Ba7Cu8PtSi16O48 [P1] / HSE / calculated band gap 2.38 eV
zirconium molybdenum nitride ZrMoN2 [P63/mmc] / r²SCAN / calculated band gap 0.00 eV
B2O3 [P63/m] / GW (G0W0@r2SCAN) / calculated band gap 10.27 eV [experiment: B2O3 (α, hexagonal, P3121): band gap = 9.0 eV]
Cd2Si2As3P [C2] / B3LYP / calculated band gap 1.62 eV
LaB3N [I4/mmm] / HSE / calculated band gap 0.00 eV
AlSiCN [P3m1] / HSE / calculated band gap 3.43 eV
Tl2Ga2Se3S [C2/c] / r²SCAN / calculated band gap 1.80 eV
AgInSi2O6 [C2/c] / HSE / calculated band gap 3.74 eV
Rb2TlPt3Ir3B7N7Te12 [P3] / HSE / calculated band gap 0.44 eV
CaSiF6 [P42/mcm] / HSE / calculated band gap 9.99 eV
magnesium zinc sulfide MgZnS2 [Pna21] / an optimally tuned hybrid with spin-orbit coupling / calculated band gap 4.97 eV
MgPtMoO6 [P312] / HSE / calculated band gap 2.63 eV